Simulation summary

According to DFT (r2SCAN), an O atom (bonded to 2 In and 1 Ga; to 2 In, 1 Ga and 1 Zn without the defect; 2.78 Å from the defect) at an O vacancy holding one H (charge -1; as H on metal; the missing O was bonded to 1 In, 1 Ga and 1 Zn; nearest metals In at 1.7 Å, Ga at 1.8 Å, Zn at 2.1 Å, Zn at 2.8 Å and Ga at 3.1 Å) in melt-quenched amorphous InGaZnO$_4$ (quench rate 3 K/ps) (remark: not checked against measurements; a learned potential made the glass; metals trap two of the electrons, and in HSE06 such forms are almost never as stable as charge +1; without the cell's charged background, about 0.2 eV higher per unit of positive charge; with the core hole its sign may differ) has an initial-state oxygen 1s core-electron binding energy minus its mean value in the film without defects of -0.32 eV and an O 1s binding energy shift in the initial-state approximation, relative to the same atom without the defect of -0.24 eV.